Calculated properties

* freestanding (111)-oriented nonpolar Pbcn HfO2 thin film with a thickness of 5 cation layers, indexed on a 4.9 × 5.7 × 5.2 Å cell, with 2 H2O taken up on each face per 48 Å² cell: r2SCAN on r2SCAN+rVV10 geometries (remark: not checked against measurements; it may have no barrier to the lower form; only metastable) energy relative to the bulk monoclinic (P21/c) phase and free H2O at 0 K 166.7 meV per cation